DFT results

Task: estimate the r²SCAN result for interstitial H in amorphous In-Si-Zn oxide (In:Si:Zn = 3:1:2) (145-atom sample no. 6) (remark: a learned potential made the glass; not checked against measurements).
Answer: mean energy over all O sites relative to the most stable form found, charge +1 0.79 eV and energy scatter (1σ) over all O sites, charge +1 0.38 eV